* aqueous HF-assisted peracetic acid oxidation of the Ge-H bond of GeH(SiH3)2-H, a cluster model for SiGe, 3 additional explicit water molecules, 1 M preassociated etchant, single-step oxidation: PBE0-D3(BJ)/SMD//B3LYP-D4 (remark: this method missed its lab check; the change with temperature is unreliable; B3LYP-D4 and ωB97M-V disagree, so the saddle may be misplaced; ωB97M-V's barriers for Ge and SiGe are far above those from measured etch rates) log10 of the Eyring rate per bond in s⁻¹ (80 °C, 1 mol/L of preassociated etchant) -2.9
* HCl-assisted H2O2 oxidation of the Si-Si bond of the Si model cluster Si(SiH3)3-SiH3 in aqueous solution, 3 additional explicit water molecules, 1 M preassociated etchant, single-step oxidation: LC-ωPBE-D3(BJ)/SMD//B3LYP-D4 (remark: this method missed its lab check; the change with temperature is unreliable) log10 of the Eyring rate per bond in s⁻¹ (80 °C, 1 mol/L of preassociated etchant) -10.1
* the aqueous cleavage of the Ge-Ge bond of Ge(OGeH3)(GeH3)2-GeH3 (a cluster model of germanium under its native oxide) by water, 3 further explicit waters, in pure water, associative path: ωB97M-V/C-PCM//B3LYP-D4 (remark: this method missed its lab check; the change with temperature is unreliable; ωB97M-V's barriers for Ge and SiGe are far above those from measured etch rates) log10 of the Eyring rate per bond in s⁻¹ (80 °C, in pure water) -11.2, log10 of the Eyring rate per bond in s⁻¹ (160 °C, in pure water) -8.5
* the aqueous cleavage of the Si-Si bond of Si(OH)3-SiF3 (a cluster model of silicon) by F⁻, 3 further explicit waters, etchant at 1 mol/L, associative path: PBE0-D3(BJ)/SMD//B3LYP-D4 (remark: this method missed its lab check; the change with temperature is unreliable) log10 of the Eyring rate per bond in s⁻¹ (80 °C, 1 mol/L of etchant) 6.9
* aqueous cleavage of the Si-As bond of SiH2(OH)-AsH2 (a cluster model of arsenic-doped silicon) by HF2⁻ with NH4⁺, 3 additional explicit water molecules, 1 M preassociated etchant, associative pathway: LC-ωPBE-D3(BJ)/SMD//B3LYP-D4 (remark: this method missed its lab check; the change with temperature is unreliable) log10 of the Eyring rate per bond in s⁻¹ (80 °C, 1 mol/L of preassociated etchant) 3.9
* cleavage of the Si–O bond by aqueous H2PO4⁻ in the Si(OSiH3)(OH)2-OH cluster model of SiO2, 3 additional explicit water molecules, 1 M etchant, associative mechanism: ωB97M-V/C-PCM//B3LYP-D4 (remark: this method missed its lab check; the change with temperature is unreliable) log10 of the Eyring rate per bond in s⁻¹ (80 °C, 1 mol/L of etchant) 4.9, log10 of the Eyring rate per bond in s⁻¹ (160 °C, 1 mol/L of etchant) 4.5
* OH⁻-induced splitting of the Mo–N bond in the oxidized molybdenum nitride surface model MoO2(OH)-NHMoO2OH under aqueous conditions, explicit solvation by 3 extra waters, 1 molar etchant, hydrolytic mechanism: r²SCAN-D4/SMD//B3LYP-D4 (remark: this method missed its lab check; the change with temperature is unreliable; the metal has fewer neighbors than in many solids, so may react far more easily than its film; the metal may hold too few waters; ωB97M-V's barriers on metals are below measured ones; forms with a further bridge, which can be much lower, were left out) log10 of the Eyring rate per bond in s⁻¹ (80 °C, 1 mol/L of etchant) 12.7
* Si-H bond of SiF3-H broken by aqueous OH⁻ in the presence of N(CH3)4⁺, 3 additional explicit water molecules, 1 M preassociated etchant, associative pathway: ωB97M-V/C-PCM//B3LYP-D4 (remark: this method missed its lab check; the change with temperature is unreliable; another path, with a much lower barrier, may be taken instead) log10 of the Eyring rate per bond in s⁻¹ (80 °C, 1 mol/L of preassociated etchant) -3.8
* cleavage of the Hf–O bond by H3PO4 in water for the Hf(OH)3-OHf(OH)3 cluster model of HfO2, extra explicit waters: 3, etchant: 1 M, path: new group binds to the metal first: r²SCAN-D4/SMD//B3LYP-D4 (remark: this method missed its lab check; the metal has fewer neighbors than in many solids, so may react far more easily than its film; the metal may hold too few waters; ωB97M-V's barriers on metals are below measured ones; forms with a further bridge, which can be much lower, were left out) log10 of the Eyring rate per bond in s⁻¹ (25 °C, 1 mol/L of etchant) 4.3
* OH⁻-mediated scission of the Si-O bond in Si(OH)2F-OH, in water, 3 additional explicit water molecules, 1 M etchant, associative mechanism: r²SCAN-D4/SMD//B3LYP-D4 (remark: this method missed its lab check; the change with temperature is unreliable) log10 of the Eyring rate per bond in s⁻¹ (80 °C, 1 mol/L of etchant) 5.7
* reaction SiH(SiH3)2-SiH3 + HF2⁻ (Si-Si cleavage, aqueous, Si cluster model), 2 additional explicit water molecules, 1 M etchant, associative mechanism: PBE0-D3(BJ)/SMD//B3LYP-D4 (remark: this method missed its lab check; the change with temperature is unreliable) log10 of the Eyring rate per bond in s⁻¹ (80 °C, 1 mol/L of etchant) -5.0
* aqueous cleavage of the Si-O bond of Si(CH=CH2)(CH3)2-OSiH3 (a cluster model of a silylated oxide or low-k film) by HF2⁻, 3 additional explicit water molecules, 1 M etchant, associative mechanism: r²SCAN-D4/SMD//B3LYP-D4 (remark: this method missed its lab check; the change with temperature is unreliable) log10 of the Eyring rate per bond in s⁻¹ (80 °C, 1 mol/L of etchant) 0.3